DFT results

Formula; Case; Functional; Minimum adsorbate–surface C–Ir distance [Å]; Adsorbate C–H bond length [Å]; Intramolecular C–C bond length of the adsorbed species [Å]
CH2CH adsorbed on CH3C-precovered Ir(111) with 3.9 CH3C per nm²; 1.03 nm² cell; rev-vdW-DF2; 2.07; 1.10; 1.48